{"compound": "trigonal InGeGaTe3", "space_group": "P3m1", "system": "neutral interstitial tellurium, 24-atom cell", "method": "PBEsol", "maximum host-atom displacement [Å]": 0.933}
{"compound": "orthorhombic TiW3N4", "space_group": "Imm2", "system": "neutral interstitial nitrogen, 32-atom cell", "method": "r2SCAN", "maximum host-atom displacement [Å]": 0.189}
{"compound": "haydeeite (MgH6Cu3O6Cl2)", "system": "neutral interstitial chlorine, 36-atom cell", "method": "r2SCAN", "maximum host-atom displacement [Å]": 0.162}
{"compound": "K2Li2PbO4", "space_group": "C2/m", "system": "neutral K interstitial, 27-atom cell", "method": "r2SCAN", "maximum host-atom displacement [Å]": 0.628}
{"compound": "Co3NiO8", "space_group": "R-3m", "system": "neutral O vacancy (next to 2 Co and 1 Ni), 24-atom cell", "method": "r²SCAN+rVV10", "remark": "doubtful: the cells may differ in a second way, such as a distortion that only some of them made, so their differences needn't come from the stated change", "maximum host-atom displacement [Å]": 0.100}
{"compound": "CuF3", "space_group": "Im-3", "system": "neutral F interstitial, 32-atom cell", "method": "r2SCAN", "maximum host-atom displacement [Å]": 2.229}
{"compound": "orthorhombic Nb14WPt", "space_group": "Cmmm", "system": "neutral interstitial carbon atom, 32-atom cell", "method": "r2SCAN", "maximum host-atom displacement [Å]": 0.374}
{"compound": "Ba3CaTe4", "space_group": "Cmmm", "system": "neutral Ca interstitial, 32-atom cell", "method": "r2SCAN", "maximum host-atom displacement [Å]": 0.449}
{"compound": "Ga5AlP3As3", "space_group": "P3m1", "system": "neutral H interstitial, 36-atom cell", "method": "r2SCAN", "maximum host-atom displacement [Å]": 0.466}
{"compound": "monoclinic In3Al5PAs7", "space_group": "Cm", "system": "neutral interstitial phosphorus, 48-atom cell", "method": "r2SCAN", "maximum host-atom displacement [Å]": 0.872}
{"compound": "tetragonal Ir3Pt", "space_group": "I4/mmm", "system": "neutral interstitial carbon atom, 32-atom cell", "method": "r2SCAN", "maximum host-atom displacement [Å]": 0.173}
{"compound": "Y8CoIn3", "space_group": "P63mc", "system": "neutral O interstitial, 24-atom cell", "method": "r2SCAN", "maximum host-atom displacement [Å]": 0.334}
{"compound": "Cd3Hg2S4Te", "space_group": "Imm2", "system": "neutral Li interstitial, 30-atom cell", "method": "r2SCAN", "maximum host-atom displacement [Å]": 0.383}
{"compound": "orthorhombic Ra2MgSb2", "space_group": "Ibam", "system": "neutral antimony-site vacancy, 30-atom cell", "method": "r2SCAN", "maximum host-atom displacement [Å]": 0.185}
{"compound": "ZrTa2AlC2", "space_group": "P63/mmc", "system": "neutral H interstitial, 48-atom cell", "method": "r2SCAN", "maximum host-atom displacement [Å]": 0.090}
{"compound": "Sc2Ga5Al", "space_group": "Pbam", "system": "neutral Al interstitial, 32-atom cell", "method": "r2SCAN", "maximum host-atom displacement [Å]": 0.567}